First-principles data

GeSi$_7$Ti$_2$V$_2$ [C2, #5] by DFT-r2SCAN => electronic DOS in a window of about ±0.4 eV centered on the Fermi energy 0.346 states/eV per atom
Co$_2$NiSi$_6$ [Immm, #71] by DFT-PBEsol => electronic DOS in a window of about ±0.4 eV centered on the Fermi energy 0.244 states/eV per atom
CN$_2$Nb$_4$Ta$_2$ [C2, #5] by LAK => electronic DOS in a window of about ±0.4 eV centered on the Fermi energy 0.324 states/eV per atom
δ-MoN [P6$_3$mc, #186], Se-on-N substitution (site 2 of 2), 12.5% Se-doped by LDA (VWN) => electronic DOS in a window of about ±0.4 eV centered on the Fermi energy 0.428 states/eV per atom
Ga4C [R-3m], neutral C vacancy (4-fold site), 30-atom cell by DFT-PBEsol => electronic DOS in a window of about ±0.4 eV centered on the Fermi energy 0.267 states/eV per atom
Al$_6$NbTi [C2/m, #12], neutral H at an interstitial site, supercell of 24 atoms by DFT (LDA) => electronic DOS in a window of about ±0.4 eV centered on the Fermi energy 0.265 states/eV per atom
Ge$_2$HfSi$_2$Ti [F222, #22], Sc-on-Ti substitution, 25% Sc-doped by DFT-PBE => electronic DOS in a window of about ±0.4 eV centered on the Fermi energy 0.362 states/eV per atom
1T-PtSe$_2$ [P$\bar{3}$m1, #164], neutral Li at an interstitial site, +2.4% biaxial strain in the (0001) plane, 27-atom supercell by GFN1-xTB (tight binding) (remark: doubtful: it relaxed to a cell whose proportions differ from the given one's by over 8%) => electronic DOS in a window of about ±0.4 eV centered on the Fermi energy 0.400 states/eV per atom
hexagonal Laves phase Al$_2$Hf, Ti-on-Hf substitution, 1 out of 12 by vdW-DF-cx => electronic DOS in a window of about ±0.4 eV centered on the Fermi energy 0.368 states/eV per atom
Hf$_2$N$_4$TiZr [Pmmm, #47] by DFT-PBEsol => electronic DOS in a window of about ±0.4 eV centered on the Fermi energy 0.353 states/eV per atom
CuMnSb [I$\bar{4}$m2, #119], neutral O at an interstitial site, supercell of 24 atoms by DFT-r2SCAN => electronic DOS in a window of about ±0.4 eV centered on the Fermi energy 0.294 states/eV per atom, net spin magnetic moment per cell 0.062 μ_B, largest on-site spin moment 4.031 μ_B
Al$_3$Zr$_4$ [Cmmm, #65], neutral missing Zr atom (8-fold site), supercell of 28 atoms by rSCAN => electronic DOS in a window of about ±0.4 eV centered on the Fermi energy 0.641 states/eV per atom